a SnAuPd₄(110) slab [C2/m] (d_slab = 7.1 Å) was studied in DFT-r2SCAN (remark: doubtful), where its density of states N(E) averaged over approximately E_F ± 0.2 eV equals 0.463 states/eV per atom. Tc substituting for Os in OsHCl6 [C2/m] (1 in 4) was studied in r2SCAN+rVV10, where its total spin magnetic moment of the cell equals 1 Bohr magnetons and its largest single-site spin moment (m_max) equals 1.660 Bohr magnetons. Within DFT-HSE06, a Mo₆W₅V(001) slab [Immm] (d_slab = 13.3 Å) is found to have a density of states N(E) averaged over approximately E_F ± 0.2 eV of 0.496 states/eV per atom. A Cd atom occupying a Mg lattice site (Cd_Mg) (next to 10 Mg) in PdMg₁₁Ca [C2/m] (dopant: Cd, 9.09%) was studied in optB88-vdW, where its density of states N(E) averaged over approximately E_F ± 0.4 eV equals 0.437 states/eV per atom. Within PET-MAD-S 1.6 (machine-learned potential), GaIrSc [Pnma] is found to have a wavenumber of the lowest-lying optical phonon at the Brillouin zone centre (negative if imaginary) of 42.62 cm-1. Within SevenNet-l3i5 (machine-learned potential), La₆PAs₅ [C2/m] is found to have a wavenumber of the lowest-lying optical phonon at the Brillouin zone centre (negative if imaginary) of 76.68 cm-1. TaTi₂HfN₄ [P3m1] was studied in DFT-HSE06, where its ΔH_f equals -1.58 eV atom⁻¹. Within DFT-HSE06, a Ga₄Sc₃Ge₂(101̄0) slab [P6̄2m] (d_slab = 11.9 Å) (remark: doubtful: it includes the strain energy of another functional's geometry) is found to have a specific surface energy of 0.93 J m-2. A neutral Au monovacancy (V_Au) in AuCa₂Sr₂ [C2/m] (30-atom supercell, elemental reference states) was studied in PET-MAD-S 1.6 (machine-learned potential), where its defect formation enthalpy ΔH_f equals 2.01 eV. A neutral N monovacancy (V_N) in antiperovskite CuCo₃N (35-atom supercell) was studied in PBEsol+DMFT, where its maximum PM-phase persistent d-shell moment equals 0.938 Bohr magnetons and its highest instantaneous on-site magnetic moment of the d electrons equals 1.653 Bohr magnetons. Within DFT-PBEsol, a neutral Mo monovacancy (V_Mo) (site 5 of 7) in Mo₁₃Nb₃ [Amm2] (32-atom supercell) is found to have a density of states N(E) averaged over approximately E_F ± 0.4 eV of 0.633 states/eV per atom. ZrSHCl [R3m] was studied in HSE06+D3, where its calculated band gap equals 3.05 eV. A neutral Si interstitial in ScNi2Si [P63/mmc] (32-atom cell, from the pure elements) was studied in DFT-HSE06 (remark: doubtful: it includes the strain energy of another functional's geometry), where its defect formation enthalpy ΔH_f equals -0.06 eV. A Cu atom occupying a Pd lattice site (Cu_Pd) (site 2 of 3) in Pd₅Sc₄Y [P4/mmm] (substituted fraction x = 1/20) was studied in DFT-r2SCAN, where its lattice parameter along the a axis equals 3.346 Å, its c-axis lattice parameter equals 16.54 Å, its average nearest-neighbor distance at the 13-coordinate dopant site equals 3.065 Å and its ΔV_atom/V_atom equals -0.221 %. Within DFT-HSE06, a TiHfN(001) slab [C2/m] (d_slab = 14.5 Å) (remark: doubtful: it includes the strain energy of another functional's geometry) is found to have a specific surface energy of 1.92 J m-2. Sn₂AgPd₂ [P3̄m1] was studied in DFT-PBEsol, where its density of states N(E) averaged over approximately E_F ± 0.2 eV equals 0.304 states/eV per atom.